Computed values

1. Pd3Si-terminated Fe2P-type Pd2Si(0001) / 7.4 Cl atoms per nm² / Pd3Si2-terminated Fe2P-type Pd2Si(0001) junction, written bottom/top, close-packed rows ∥, the two leads aligned with each other: LAK + Landauer transport (remark: the same calculation in r2SCAN missed its lab check on sharp joins of pure metals; an idealized interface) AR 8.47 fΩ m², mean electron reflectance 80.2 %, area-normalised Landauer conductance, G/A 0.09469 ×10¹⁵ S/m²
2. Al₂O₃/Si(001), O atom (bonded to 1 Si at 1.68 Å and 2 Al at 1.91 to 1.99 Å; 1.8 Å from the defect's centre; 1.2 Å into the amorphous Al2O3 from the interface) at an O vacancy (charge 0; 0.2 Å into the amorphous Al2O3 from the interface) in a stack: PBEsol ΔSCF on HSE06 geometries (remark: atoms' shifts narrowly missed their lab check; one small model of the interface; includes a wider rearrangement of the stack) O 1s chemical shift relative to the same atom in the absence of the defect 0.87 eV, initial-state component of the O 1s CLS vs. the same atom in the defect-free cell 1.03 eV, final-state component of the O 1s CLS vs. the same atom in the defect-free cell -0.16 eV
3. 3-atom Mo cluster on the Rh(111) surface, lowest-energy geometry found, no chemical reaction with the support: RPBE (remark: the same calculation in r2SCAN+rVV10 missed its lab check) binding energy per atom relative to isolated adatoms (positive = bound) 0.31 eV, E_(N−1) + E1 − EN (adsorbed clusters and isolated adatom) 0.92 eV, excess energy per atom relative to the bulk metal 1.01 eV, E_bind per atom, free-atom reference (positive = stable) 4.64 eV
4. gaseous TaHF4, name: tetrafluorohydridotantalum: ωB97M-V without VV10//ωB97X-D3(BJ) (remark: not checked against measurements) isotropic static electronic polarizability 6.16 Å³
5. hydroxylated monoclinic ZrO2(-111), with 4.5 bridging OH per nm², reaction O-H* + HfCl4 → O-HfCl3* + HCl at a full inhibitor layer of butanethiol (bound by BuSH + OH* → C4H9S* + H2O; 3.0 per nm²), less one molecule per cell,, 1.33 nm² cell: r2SCAN+rVV10 (remark: not checked against measurements) energy of the separated products relative to the separated reactants -1.28 eV
6. In-Ga-O in the amorphous phase (In:Ga at. ratio 1:5), Ga atom (bonded to 4 O at 1.84 to 1.90 Å), defect-free, melt-quenched sample 2: r2SCAN with semicore states (remark: such values missed their lab check; a learned potential made the glass) NQCC C_Q for Ga-71 16.2 MHz
7. single Zn atom adsorbed on clean TiN(100): rev-vdW-DF2 (remark: the same calculation in r2SCAN+rVV10 missed its lab check on metal adatoms; the program warned about an electronic state) ΔE_ads from the free atom (negative = exothermic) -0.306 eV
8. amorphous InGaZnO4 (cooled at 270 K/ps), H atom (neighbours Ga at 1.55 Å (which has 3 O); nearest O at 2.71 and 2.74 Å) at interstitial H (charge -1; as H on metal; nearest metals Ga at 1.6 Å, Zn at 3.0 Å, In at 3.0 Å, Zn at 3.1 Å and Ga at 3.2 Å): r2SCAN (remark: such values missed their lab check, which had only other elements; a learned potential made the glass; usually not the lowest form at this charge; includes a lasting rearrangement of the glass) ²H quadrupole coupling C_Q (eQV_zz/h) 0.079 MHz, η (EFG) 0.04
9. polar Pca2₁ ZrO₂ containing Gd on 6.25% of cation sites together with compensating O-site vacancies on 1.56% of O sites, (001)-oriented film, ε = -1% (biaxial), one Zr₃₀Gd₂O₆₃ special quasirandom structure, monodomain, x1 along the long cell axis, x3 along P referenced to fluorite: PBEsol (remark: not checked against measurements) C44 70 GPa, C55 76 GPa, C66 113 GPa
10. w-Al₀.₆₇Sc₀.₃₃N(0001) capacitor with SrO-terminated SrNbO₃(001) electrodes under short-circuit boundary conditions, 8 cation planes thick, ordered alloy with zigzag chains of the rarer cation, cubic perovskite SrNbO3 strained to fit the film, abrupt single-domain model: r2SCAN+rVV10 (remark: not checked against measurements; an electrode reconstructed) strain normal to the interface at the film's mid-thickness, taking bulk with the same in-plane lattice as zero -2.2 %
11. breakdown of Rh(PF₃)₄ already adsorbed on Al/Rh-terminated RhAl(110) into Rh(PF₃)₃* and PF₃*: r2SCAN+rVV10//rev-vdW-DF2 (remark: this method puts whole depositions too far uphill) reaction energy with each species adsorbed separately -2.03 eV
12. HCOO(ads) on Mo(110) precovered with cyclopentadienyl (Cp) groups at 2.3 per nm², lateral cell area: 1.75 nm²: rev-vdW-DF2 (remark: this method missed its lab check on clean surfaces; the clean surface's cell may differ in width) change in adsorbate binding energy from the clean surface (positive = weakened, negative = strengthened) -0.10 eV